Computed values

Compound; Symmetry; Method; Average Drude plasma frequency [eV]
Hf4SbN3; P6_3/mmc, No. 194; r2SCAN, from the Fermi surface; 4.06